r2SCAN meta-GGA gives an O atom (bonded to 2 In and 1 Ga; 3.05 Å from the defect) at interstitial H (charge -1; as a hydroxyl; nearest metals Zn at 2.7 Å, In at 2.7 Å, In at 3.1 Å, Zn at 3.2 Å and Ga at 3.3 Å) in a-In–Ga–Zn–O with cation ratio In:Ga:Zn = 1:4:1 (remark: such values missed their lab check; a learned potential made the glass; metals trap two of the electrons, and in HSE06 such forms are almost never as stable as charge +1) a quadrupole coupling C_Q of ¹⁷O of 4.55 MHz and a field-gradient asymmetry η of 0.13.
LAK on r2SCAN geometries gives an O atom (bonded to 2 Ga and 1 Zn; 3.14 Å from the defect) at an O vacancy with one H 2.0 Å away (charge -1; as H on metal; the missing O was bonded to 2 Ga and 2 Zn; the metals nearest to the vacant site are Ga at 1.5 Å, Zn at 1.6 Å, Ga at 2.0 Å, Zn at 2.7 Å and Zn at 2.8 Å) in amorphous oxide of Ga and Zn in the atomic ratio 2:1 (remark: such values missed their lab check; a learned potential made the glass; metals trap two of the electrons) a quadrupole coupling C_Q of ¹⁷O of 3.28 MHz.
r2SCAN meta-GGA gives an O atom (bonded to 4 In; 3.50 Å from the defect) at an O vacancy with one H 3.8 Å away (charge -1; as H on metal; the missing O was bonded to 3 In; the metals nearest to the vacant site are In at 1.8 Å, In at 1.9 Å, In at 2.2 Å, In at 3.5 Å and In at 3.5 Å) in In2O3 with an amorphous structure (remark: such values missed their lab check; a learned potential made the glass; it may ionize in a larger cell; metals trap two of the electrons, and in HSE06 such forms are almost never as stable as charge +1) a quadrupole coupling C_Q of ¹⁷O of -1.96 MHz and a field-gradient asymmetry η of 0.41.
r2SCAN meta-GGA gives an O atom (bonded to 2 In and 2 Zn at 1.99 to 2.37 Å) in amorphous oxide of In and Zn in the atomic ratio 2:1 (defect-free, melt-quenched sample 7) (remark: such values missed their lab check; a learned potential made the glass) a quadrupole coupling C_Q of ¹⁷O of 3.47 MHz and a field-gradient asymmetry η of 0.73.